Computed values

| Crystal | Space group | Case | Functional | Calculated band gap [eV] |
|---|---|---|---|---|
| SrCu2SiS3Se | P1 | +1.6% biaxial strain in (001), no Poisson relaxation | DFT-LDA | 1.42 |